{"compound": "Ti", "space_group": "P6/mmm", "method": "DFT-LDA", "lattice constant a [Å]": 4.452, "lattice constant c [Å]": 2.771, "density [g/cm³]": 5.014, "mean distance to the nearest neighbour [Å]": 2.637, "shortest distance between two atoms [Å]": 2.570, "experiment": "a = 4.625, c = 2.813 Å (ω, hexagonal, 298 K); Ti (hexagonal, P63/mmc): density = 4.54 g/cm³"}
{"compound": "ordered Mg0.4Zn0.6O", "space_group": "R3m, #160", "system": "F dopant on an O site (F_O) (site 1 of 5), dopant: F, 6.67%", "method": "DFT (PBE)", "lattice constant a [Å]": 3.289, "lattice constant c [Å]": 40.29, "mean distance from the doped site to its 4 nearest neighbours [Å]": 2.203, "change in volume per atom [%]": 2.421}
{"compound": "Sc3InN4", "space_group": "C2/m", "system": "Zr substituting for Sc (site 1 of 3), 16.7% Zr", "method": "DFT (PBEsol)", "lattice constant a [Å]": 21.04, "lattice constant b [Å]": 3.203, "lattice constant c [Å]": 5.547, "mean distance from the doped site to its 6 nearest neighbours [Å]": 2.234, "change in volume per atom [%]": 0.687}
{"compound": "CoNiSi4", "space_group": "R-3m, #166", "method": "DFT-LDA", "lattice constant a [Å]": 3.741, "lattice constant c [Å]": 18.37, "density [g/cm³]": 5.145, "mean distance to the nearest neighbour [Å]": 2.273, "shortest distance between two atoms [Å]": 2.258}